Computed values

| Compound | Symmetry | System | Theory | Remark | Result |
|---|---|---|---|---|---|
| 4H-silicon carbide | P63mc | Cd substitutional on Si (Cd_Si), 4H polytype, charge -1, spin 1/2, on the hexagonal site of Si, about C1 symmetry, nucleus: Si with 4 C at 1.84 to 1.89 Å, 1.84 Å from the atom with the most spin, mean of 2 alike | r²SCAN on HSE06 geometries | the isotropic part lacks core polarization | isotropic ²⁹Si hyperfine coupling a 21.2 MHz; axial ²⁹Si hyperfine coupling b (A∥ = a + 2b) -0.26 MHz |
| amorphous In2O3 (a-In2O3) | - | O atom (bonded to 4 In; 2.82 Å from the defect) at an O vacancy holding one H (charge +1; as H on metal; the missing O was bonded to 4 In; nearest metals In at 2.0 Å, In at 2.4 Å, In at 2.5 Å, In at 2.6 Å and In at 3.4 Å) | DFT-r2SCAN | not checked against measurements; a learned potential made the glass; without the cell's charged background, about 0.2 eV higher per unit of positive charge; with the core hole its sign may differ | initial-state O 1s binding-energy shift (relative to its element's mean in the defect-free film) 0.26 eV; initial-state O 1s binding-energy shift (relative to the same atom without the defect) 0.19 eV |
| oxygen vacancy near the interface between Al2O3 and In-terminated InP(001) | - | 3.5 Å into the amorphous Al2O3 from interface 1, the upper cation-terminated (001) face of InP against Al2O3, at a site bonded to 3 Al | TASK | one site in one model; shallow levels aren't counted; includes a wider rearrangement of the stack; a lower structure may be missing | stable charge with the Fermi level at the VBM of InP 2 e; stable charge with the Fermi level at the CBM of InP 0.00 e |
| CH3NCCH2* → CH2CNCH2* + H* step on the (001) face of Al/Cu-terminated η2-CuAl, indexed with b < c < a | - | - | harmonic transition-state theory on optB88-vdW//rev-vdW-DF2 | the same calculation in rev-vdW-DF2 missed its lab check on barriers; the barrier may be too low, as DFT didn't follow the whole path | log10 of the forward rate constant in s⁻¹ (200 °C) -2.0; log10 of the forward rate constant in s⁻¹ (300 °C) 0.6; log10 of the forward rate constant in s⁻¹ (400 °C) 2.4; log10 of the backward rate constant in s⁻¹ (300 °C, per site at unit coverages) 4.6; log10 of the reaction probability per collision from the gas (300 °C) 0.0 |
| a-InGaZnO (In:Ga:Zn = 4:2:3) | - | O atom (neighbours Zn at 2.00 Å (which has 3 O), Zn at 2.10 Å (4 O), In at 2.12 Å (3 O), In at 2.21 Å (6 O); 2.72 Å from the defect) at an O vacancy holding one H (charge 0; as H on metal; the missing O was bonded to 2 In and 2 Zn; nearest metals In at 1.9 Å, Zn at 2.2 Å, In at 2.3 Å, Zn at 2.3 Å and In at 3.3 Å) | LAK on r²SCAN geometries | not checked against measurements; a learned potential made the glass; this form is never the stable one in HSE06 | isotropic ¹⁷O hyperfine coupling -35.5 MHz; principal ¹⁷O hyperfine value (smallest in size) -28.0 MHz; principal ¹⁷O hyperfine value (middle in size) -28.2 MHz; principal ¹⁷O hyperfine value (largest in size) -50.2 MHz |
| a single Fe adatom on W(211) | - | - | transition-state theory on PBEsol | the same calculation in r2SCAN+rVV10 missed its lab check on barriers | rate per path of hopping in the second easiest direction (25 °C) 5.7e-17 s⁻¹; rate per path of hopping in the second easiest direction (100 °C) 3.4e-11 s⁻¹; rate per path of hopping in the second easiest direction (250 °C) 0.00013 s⁻¹; rate per path of hopping in the second easiest direction (400 °C) 0.59 s⁻¹ |
| an adlayer of NH3 on Al-terminated NiAl(100) | - | 1.0 nm² cell | rev-vdW-DF2 | not checked against measurements | mean adsorption energy per adsorbate (negative if bound) (7.0 per nm²) -0.89 eV; mean adsorption energy per adsorbate (negative if bound) (8.0 per nm²) -0.77 eV |
| a-InGaZnO (In:Ga:Zn = 3:2:1) | - | O atom (bonded to 2 In and 2 Ga; 3.99 Å from the defect) at an O vacancy holding one H (charge -1; as H on metal; the missing O was bonded to 2 In and 2 Ga; nearest metals Ga at 1.7 Å, Ga at 1.9 Å, In at 2.9 Å, In at 3.4 Å and In at 3.4 Å) | DFT-r2SCAN | not checked against measurements; a learned potential made the glass; it may ionize in a larger cell; metals trap two of the electrons, and in HSE06 such forms are almost never as stable as charge +1; includes a lasting rearrangement of the glass; without the cell's charged background, about 0.2 eV higher per unit of positive charge; with the core hole its sign may differ | initial-state O 1s binding-energy shift (relative to its element's mean in the defect-free film) 0.55 eV; initial-state O 1s binding-energy shift (relative to the same atom without the defect) 0.20 eV |
| reaction Ti(CH3CH(CH2)O)(CH3CH(CH3)O)3* → Ti(CH3CH(CH3)O)3* + CH3CH(CH2)O* on Si/Ti-terminated C54-TiSi2(131) (axes a < b < c) | - | - | r²SCAN+rVV10//rev-vdW-DF2 | this method puts whole depositions too far uphill | reaction energy (each species adsorbed separately) -1.41 eV |
| thermal ALD of ZrSi2 on Si-terminated ZrSi2(021) (axes c < a < b) from Zr(CH3O)(MeCp)2(CH3), then Si3H8 | - | doses: 10 Pa for 2 s then 100 Pa for 10 s, with 5 s purges | a mean-field microkinetic model on r²SCAN+rVV10//rev-vdW-DF2 (worse than guessing on published processes) | this model missed its lab check; the model has no sink for the precursor's carbon, so any that stays limits growth; no growth of ZrSi2, with solid C favoured; that may be false, as this functional puts deposition too far uphill | net Si growth per cycle (400 °C) 0.00 atoms/nm²; net Zr growth per cycle (400 °C) 0.00 atoms/nm² |
| wurtzite GaN | P63mc | B on Ga's site next to Sc on Ga's site, charge +1, Cs symmetry, local vibrational mode: the 3rd highest of 8, mostly of atoms other than the defect's B | DFT-r2SCAN | - | isotope shift of the harmonic wavenumber (¹⁰B in place of ¹¹B at the defect's B) 0.8 cm-1 |
| HZO (HfZrO4) | Pc | Sc–F defect pair (Sc_Hf–F_O), polar orthorhombic phase, Hf and Zr in alternate (001) planes, charge +1, spin 1/2, on the O site with 2 Hf and 1 Zr at a mean 2.11 Å, about C1 symmetry, nucleus: O with 1 Hf at 2.02 Å, 1 Zr at 2.13 Å and 1 Sc at 2.14 Å, 2.78 Å from the atom with the most spin | r²SCAN on HSE06 geometries | a lower, rearranged state exists; in a test radical the isotropic part was over 25% off the all-electron value | isotropic ¹⁷O hyperfine coupling a -5.30 MHz; axial ¹⁷O hyperfine coupling b (A∥ = a + 2b) -4.85 MHz |